- shimazakiite-4O (Ca2B2O5): r²SCAN, with faces that a learned potential relaxed and DFT didn't formation energy of a 5 nm nanoparticle from MLIP-relaxed slabs (no DFT relaxation) -2.959 eV/atom
- Hf3GeO8 (I-42m, #121): r²SCAN, with faces that a learned potential relaxed and DFT didn't formation energy of a 5 nm nanoparticle from MLIP-relaxed slabs (no DFT relaxation) -3.147 eV/atom
- CuGa3As2Te2 (P-4m2): r²SCAN+rVV10, with faces that a learned potential relaxed and DFT didn't formation energy of a 5 nm nanoparticle from MLIP-relaxed slabs (no DFT relaxation) -0.235 eV/atom
- Cu2MgSiS4 (I-42m, #121), face: (0 0 1): r²SCAN+rVV10, with faces that a learned potential relaxed and DFT didn't formation energy of a 5 nm nanoparticle from MLIP-relaxed slabs (no DFT relaxation) -0.742 eV/atom
- AgCuCdSiSe4 (Pc): r²SCAN+rVV10, with faces that a learned potential relaxed and DFT didn't formation energy of a 5 nm nanoparticle from MLIP-relaxed slabs (no DFT relaxation) -0.353 eV/atom
- NaCuZrSe3 (Pnma, #62): r²SCAN, with faces that a learned potential relaxed and DFT didn't formation energy of a 5 nm nanoparticle from MLIP-relaxed slabs (no DFT relaxation) -1.156 eV/atom
- LaWBO6 (P2_1, #4): r²SCAN+rVV10, with faces that a learned potential relaxed and DFT didn't formation energy of a 5 nm nanoparticle from MLIP-relaxed slabs (no DFT relaxation) -2.849 eV/atom
- ordered Hg0.25Cd0.75 (P6_3/mmc, #194): r²SCAN, with faces that a learned potential relaxed and DFT didn't formation energy of a 5 nm nanoparticle from MLIP-relaxed slabs (no DFT relaxation) 0.123 eV/atom
- AlGeSe (R-3m, #166): r²SCAN+rVV10, with faces that a learned potential relaxed and DFT didn't formation energy of a 5 nm nanoparticle from MLIP-relaxed slabs (no DFT relaxation) -0.479 eV/atom
- La4As3 (I-43d, #220), face: (1 0 0): r²SCAN+rVV10, with faces that a learned potential relaxed and DFT didn't formation energy of a 5 nm nanoparticle from MLIP-relaxed slabs (no DFT relaxation) -1.313 eV/atom
- ZrSnTe4 (Cmc2_1, #36): r²SCAN+rVV10, with faces that a learned potential relaxed and DFT didn't formation energy of a 5 nm nanoparticle from MLIP-relaxed slabs (no DFT relaxation) -0.538 eV/atom
- RuNbO4 (Cmmm, #65): r²SCAN, with faces that a learned potential relaxed and DFT didn't formation energy of a 5 nm nanoparticle from MLIP-relaxed slabs (no DFT relaxation) -1.902 eV/atom